First-principles data

ZnCd<sub>2</sub>Te<sub>3</sub>(010) (No. 9), 20.2 Å thick layer; WC; calculated energy band gap 1.18 eV
AlGaPt<sub>2</sub>Sr<sub>2</sub> (No. 72); hybrid DFT (HSE06); calculated energy band gap 0.00 eV
Al<sub>2</sub>In<sub>3</sub>Sb<sub>5</sub>(100) (No. 119), 4.5 Å thick layer; HSE12s; calculated energy band gap 1.53 eV
PdNiGeSi (Pmn21), (100) surface, 10.0 Å film; DFT (r2SCAN); calculated energy band gap 0.00 eV
Re<sub>2</sub>STe<sub>3</sub> (No. 2), 2D sheet, 1 layer thick; vdW-DF; calculated energy band gap 1.03 eV
Sc<sub>4</sub>N<sub>2</sub>O<sub>3</sub> (No. 12); hybrid DFT (HSE06); calculated energy band gap 3.22 eV
MgSc5Ir4 (P4/mmm), (110) surface, 6.6 Å film; HISS; calculated energy band gap 0.00 eV
Sn<sub>2</sub>Ca<sub>4</sub>N(001) (No. 141), 7.2 Å thick layer; hybrid DFT (HSE06); calculated energy band gap 0.00 eV
Fe<sub>2</sub>YBSi(100) (No. 107), 5.6 Å thick layer; hybrid DFT (HSE06); calculated energy band gap 0.00 eV
YLa<sub>2</sub>Mg(100) (No. 12), 5.2 Å thick layer; HISS; calculated energy band gap 0.00 eV
Zn<sub>3</sub>Au<sub>2</sub>Sc<sub>2</sub>, (100) slab, with a thickness of about 9 Å, orientation given in the ordered crystal's own axes; HISS; calculated energy band gap 0.00 eV
Pu2Ni2Sn (P4/mbm); PBEsol+SOC (remark: not the ground state); calculated energy band gap 0.00 eV